According to r²SCAN+rVV10, the band of the rock of CH3 bonded to Si (the higher in wavenumber of 2 such; 2 modes per cell) at the reacting site after the step O-H* + SiMe2(NMe2)2 → O-SiMe2(NMe2)* + HNMe2 on (101) surface of α-cristobalite SiO2 with 4.9 Q³ silanols/nm² (1.6 nm² surface cell) (remark: the product may have lower forms) has a contribution of the assigned motion to the band of 70 %.
At the r²SCAN+rVV10 level, the band of the skeletal bend at C bonded to C and two O (mixed with the skeletal bend at Hf bonded to seven O; symmetric C-F stretch of CF bonded to C and two F; the higher in wavenumber of 2 such; one mode per cell) at the reacting site after the step OH* + CF3COOH → O2CCF3* + H2O on hydroxylated monoclinic HfO2(-111), with 2.3 terminal OH and 2.3 bridging OH per nm² (1.3 nm² cell) (remark: the product may have lower forms) shows a contribution of the assigned motion to the band of 42 %.
At the r²SCAN+rVV10 level, the band of the bend of SiH bonded to C and two Si (mixed with the skeletal bend at C bonded to four Si; C-Si stretch of SiH bonded to C and two Cl; the higher in wavenumber of 2 such; one mode per cell) at the reacting site after the step SiH2Cl2(g) → SiHCl2* + H* (at the two atoms of one dimer (bare Si and bare C)) on (2×1) reconstruction of clean Si(001) (2.4 nm² surface cell) (remark: the product may have lower forms) shows a contribution of the assigned motion to the band of 51 %.